Task: estimate the one-shot HSE06 on r2SCAN+rVV10 orbitals and geometries result for a free-standing (-111) film of 6 cation layers cut from monoclinic (P21/c) HfO2 (bare, doped with 1 Zr for Hf per 44 Å² cell, dopants in the second cation layer) (remark: not checked against measurements; the k-mesh can miss a band edge).
Answer: ionisation energy (face near the dopants) 7.58 eV, ionisation energy (far face) 7.60 eV, electron affinity (face near the dopants) 2.22 eV, electron affinity (far face) 2.25 eV and calculated band gap (counting any surface states) 5.35 eV

Q: What does one-shot HSE06 on r2SCAN+rVV10 orbitals and geometries give for an M-phase (P21/c) HfO2 (-101) film with 5 layers of metal ions and vacuum on both sides (without adsorbed species) (remark: not checked against measurements; the k-mesh can miss a band edge)?
A: The ionisation energy (mean of both faces) is 7.62 eV, the electron affinity (mean of both faces) is 2.00 eV and the calculated band gap (counting any surface states) is 5.62 eV.

Task: estimate the one-shot HSE06 on r2SCAN+rVV10 orbitals and geometries result for a free-standing (110) film of 8 cation layers cut from monoclinic (P21/c) ZrO2 (with 2 × (O replaced by 2 F) on each face per 39 Å² cell) (remark: this method missed its lab check; the k-mesh can miss a band edge).
Answer: ionisation energy (from the bulk band edge, mean of both faces) 10.39 eV